Computed values

[r²SCAN, against HSE06's band edges] ordered Ga0.75Al0.25N [Cm, No. 8], substitutional Sb impurity at the Al site: defect donor level below the conduction band edge = 0.79 eV, energy separation between the deepest defect level and the nearest band edge = 1.19 eV
[r²SCAN+rVV10] Mg7Tl5 [Cmmm, No. 65], (112) surface plane: surface energy γ = 0.64 J/m2
[r²SCAN+rVV10] Y3GaS2 [Cmcm]: density = 5.09 g/cc, energy relative to competing phases = 29 meV per atom, cohesive energy (E_coh) = 5.50 eV/atom, Fermi-level density of states = 0.45 per eV per atom
[HSE06] Hg8Cd3CrTe12 [P1, No. 1]: theoretical band gap E_g = 0.29 eV
[the study of adsorption in HSE06+D4 (starting from r²SCAN's structures)] Ti3MoIr2 [P-3m1, No. 164], (01-12) surface plane: H adsorption energy (HSE06+D4) = -1.492 eV
[HSE06] Na2GeS3 [P2_1/c, No. 14]: theoretical min. direct gap = 3.64 eV, theoretical E_g^SOC = 3.64 eV
[r²SCAN+rVV10] Cs6K3AlSb4 [P63/mmc]: formation enthalpy = -0.64 eV/atom
[r²SCAN] LiTi4N5 [C2/m]: net spin moment = 0.00 μ_B/atom